Simulation summary

amorphous In-Ga-Zn oxide (In:Ga:Zn = 1:4:1), O atom (bonded to 2 Ga and 1 Zn; 3.67 Å from the defect) at interstitial H (charge -1; as a hydroxyl; nearest metals Ga at 2.5 Å, Zn at 2.5 Å, Ga at 2.5 Å, Ga at 2.5 Å and Ga at 2.7 Å) / LAK on r²SCAN geometries (remark: such values missed their lab check; a learned potential made the glass; metals trap two of the electrons, and in HSE06 such forms are almost never as stable as charge +1; includes a lasting rearrangement of the glass) / electric quadrupole coupling constant C_Q of the O-17 nucleus: 4.37 MHz
a-In-Ga-O (cation ratio In:Ga = 2:1), O atom (bonded to 2 In and 2 Ga at 1.94 to 2.38 Å), defect-free, quenched sample 6 / LAK on r²SCAN geometries (remark: such values missed their lab check; a learned potential made the glass) / electric quadrupole coupling constant C_Q of the O-17 nucleus: 3.32 MHz
amorphous In-Ga-Zn-O (In:Ga:Zn = 3:2:1), O atom (bonded to 2 Ga and 1 Zn; 3.03 Å from the defect) at interstitial H (charge -1; as H on metal; nearest metals Zn at 1.8 Å, In at 1.9 Å, Ga at 2.6 Å, Ga at 3.0 Å and In at 3.0 Å) / LAK on r²SCAN geometries (remark: such values missed their lab check; a learned potential made the glass; usually not the lowest form at this charge) / electric quadrupole coupling constant C_Q of the O-17 nucleus: 4.68 MHz
amorphous In-Ga-Zn-O (In:Ga:Zn = 2:3:1), O atom (bonded to 1 In and 2 Ga; 3.93 Å from the defect) at an O vacancy holding two H (charge 0; as two H on metals; the missing O was bonded to 1 In and 2 Ga; nearest metals Ga at 2.0 Å, In at 2.1 Å, Ga at 2.5 Å, In at 3.0 Å and Ga at 3.4 Å) / r²SCAN (remark: such values missed their lab check; a learned potential made the glass) / electric quadrupole coupling constant C_Q of the O-17 nucleus: 5.24 MHz / electric field gradient asymmetry parameter: 0.44